Simulation summary

Within HSE06, Mg2SnSe4 (magnesium tin selenide) (Fd-3m, no. 227) (+1.6% biaxial strain in the (001) plane) is found to have an average volume per atom of 24.9 Å³/atom.
C8H28F10N4O2Ti2 (P21/c) (at 2.5 GPa) was studied in PBEsol+U (remark: not the ground state), where its maximum spin magnetic moment on a single atom equals 0.866 μ_B.